Calculations on the gas-phase dissociative ionization e⁻ + Ge(OMe)3 → Ge(OMe)2⁺ (rearranged) + OCH3 + 2 e⁻ with CCSD(T)//ωB97X-D3(BJ) (remark: not checked against measurements) yield a thermodynamic energy threshold E_thr at 0 K of 10.56 eV.

Calculations on the gas-phase dissociative ionization e⁻ + PtHMe3 → PtMe3⁺ + H + 2 e⁻ with r2SCAN-D4//ωB97X-D3(BJ) (remark: not checked against measurements) yield a thermodynamic energy threshold E_thr at 0 K of 8.80 eV.

Calculations on the gas-phase ion-pair formation e⁻ + Ir(C5Me5)(CO)2 → Ir(CO)2⁻ + C5Me5⁺ + e⁻ with ωB97M-V//ωB97X-D3(BJ) (remark: not checked against measurements; far from the other functionals) yield a thermodynamic energy threshold E_thr at 0 K of 9.28 eV.

Calculations on gas-phase F⁺ formation via e⁻ + LiF → Li + F⁺ + 2e⁻ with ωB97M-V//ωB97X-D3(BJ) (remark: not checked against measurements) yield a thermodynamic energy threshold E_thr at 0 K of 23.31 eV.